Computed values

SrRu2Si2 in I4/mmm by LDA => heat of formation -0.7 eV/atom
RuRh2Al3 in P4/mmm, on the lattice of RuCo2Al3 by MS1 => density of states within about 0.2 eV of the Fermi energy 0.222 states/eV per atom
In3NP2 in P6_3mc by PBEsol => calculated band gap 0.0 eV
In2Al3P2Sb3 in R3m by r²SCAN => heat of formation -0.3 eV/atom